Computed values

Gd3 O24 Y13 (No. 5) / DFT (r2SCAN) / vibrational free energy (50 K): 58 meV/atom / vibrational free energy (100 K): 57 meV/atom / vibrational free energy (200 K): 48 meV/atom / vibrational free energy (298 K): 31 meV/atom / vibrational free energy (600 K): -60 meV/atom / vibrational free energy (1000 K): -236 meV/atom
B3 C1 Nb3 (No. 63) / DFT (r2SCAN) / superconducting gap: 0.41 meV / gap spread: 220 % / London penetration depth: 59 nm / coherence length: 180 nm / Sommerfeld coefficient with phonon enhancement: 5.7 mJ/(K² mol of formula units) / states of both spins at Fermi level: 0.22 per eV per atom
Ni2 P2 Zr1 (No. 139) / DFT (r2SCAN) / mean phonon frequency (Zr): 132 cm-1 / mean phonon frequency (Ni): 185 cm-1 / mean phonon frequency (P): 323 cm-1
Pr1 S6 Y3 (No. 11), 600 K / DFT (r2SCAN) / cubic forces at classical thermal displacements percent of harmonic: 24 / four phonon percent of heat carrying phonons scattering: 8 / tunnelling percent of conductivity: 17
Ga2 In1 Sb3 (No. 9) / r2SCAN with spin–orbit coupling (remark: The undoped crystal's own electrons and holes change the coefficient by 10 μV/K or more up to 10¹⁸ per cm³ at 300 K, up to 10¹⁹ at 600 K and up to 10¹⁹ at 900 K, and the second set's often at heavier doping and lower temperature too. Those values, of which some even have their sign reversed, hang on the gap, and on giving electrons and holes the same relaxation time. r2SCAN usually makes a gap too narrow. HSE06 gives these bands a gap of 0.40 eV) / undoped Seebeck coefficient (300 K): -160 μV/K / undoped Seebeck coefficient (600 K): -114 μV/K / undoped Seebeck coefficient (900 K): -142 μV/K
Al2 O7 Rb2 Sb2 (No. 164), 600 K / DFT (r2SCAN) / lattice thermal conductivity: 1.6 W/(m K) / isotopically pure lattice thermal conductivity: 1.6 W/(m K) / lattice thermal conductivity in 100 nm grains: 1.4 W/(m K) / lattice thermal diffusivity: 0.74 mm²/s / isochoric heat capacity: 2.10 MJ/(m³ K) / heat capacity weighted anharmonic linewidth percent of frequency: 6.3
MnGa2Se4 (I-42m) / r2SCAN and PBEsol+U / highest polar longitudinal frequency: 289 cm-1
Bi2 La2 O12 Ti3 (No. 42) / DFT (r2SCAN) (remark: signs depend on the cell's orientation) / piezoelectric stress coefficient (e15): 4.53 C/m² / piezoelectric stress coefficient (e24): -0.33 C/m² / piezoelectric stress coefficient (e31): 3.05 C/m² / piezoelectric stress coefficient (e32): 1.63 C/m² / piezoelectric stress coefficient (e33): 3.82 C/m²
O'3-NaNiO2 (C2/m) / r2SCAN+U / mean phonon frequency (Na): 241 cm-1 / mean phonon frequency (Ni): 295 cm-1 / mean phonon frequency (O): 444 cm-1
Ba2 Mg1 O6 Re1 (No. 225) / DFT (r2SCAN) (remark: has imaginary modes; without LO-TO splitting) / highest zone-center phonon: 789 cm⁻¹
B2 Mg3 Mn1 O8 (No. 12), 300 K / r2SCAN+U / frequency below which heat is carried (50%): 120 cm-1 / frequency below which heat is carried (90%): 287 cm-1
Ca1 Co1 F6 Sr1 (No. 163) / r2SCAN+U and HSE06 / electronic permittivity: 2.05 / ionic permittivity: 6.00 / refractive index: 1.43 / birefringence: 0.029 / reflectance below the gap: 0.031 / electronic polarisability: 8.65 Å³ per formula unit